DFT results

At the r2SCAN+D3(BJ) level, trigonal TiPBr [P3m1, No. 156] shows a formation energy of -1.03 eV per atom.
According to DFT-LDA, ZrPtS2Se2 [P3m1] has a density of states within about 0.4 eV of the Fermi level of 0.142 states/eV per atom.
According to vdW-DF-C09, Br substituting for S in SnPtSSe3 [P3m1] (1 in 4) (remark: doubtful: it includes the strain energy of another functional's geometry) has a substitution energy of -0.18 eV.
At the DFT (PBE) level, the (100) surface of MnP-type CrP [Pnma] (10.6 Å film) (remark: doubtful: it includes the strain energy of another functional's geometry) shows a surface energy of 2.54 J/m².